{"compound": "As on Ga's site with added H near the interface of Al2O3 on cation-terminated In0.5Ga0.5As(001)", "system": "3.1 Å beneath interface 1 in In₀.₅Ga₀.₅As, upper cation-terminated (001) In₀.₅Ga₀.₅As–Al₂O₃ interface", "method": "HISS", "remark": "one site in one model; one charge is only metastable; its depth differs with its charge; the same calculation in HSE06 missed its lab check", "defect transition level (0/-1) above E_V of In₀.₅Ga₀.₅As [eV]": 0.91}